Q: What does PBEsol give for $\mathrm{Zr_{Ta}}$ (site 2 of 2) in O11 Sr1 Ta2 V2 in Cm (on 1 of 4 sublattice sites) (remark: doubtful: the moment doesn't fit the electron count, so bands are partly filled on this k-mesh)?
A: The net magnetic moment of the simulation cell (spin only) is 0.744 μB and the maximum local spin moment is 0.137 μB.

Task: estimate the r2SCAN+D3(BJ) result for a sheet of ordered In$_{0.75}$Ga$_{0.25}$Se in Pm (1 monolayer).
Answer: mean nearest-neighbour distance 2.571 Å, vertical distance between the top and bottom atoms 5.322 Å, lattice constant a 3.944 Å and b lattice parameter 6.846 Å